Computed values

Formula  Symmetry  Case  Theory  Density of electronic states g(E) within roughly 0.4 eV on either side of the Fermi level [states/eV per atom]
Hf8C4N3  No. 12  Zr atom occupying a Hf lattice site (next to 4 C and 1 N), 1 in 16  r2SCAN  0.231
Ti5GaSb2  No. 140  neutral Sb vacancy, 32-atom cell  HSE06  0.567
TiTa2NbC4  No. 99  -  HSE06  0.264
HfTi5V2N4  Pm  Mo substituting for V (site 1 of 2), 25% Mo  PBEsol  0.558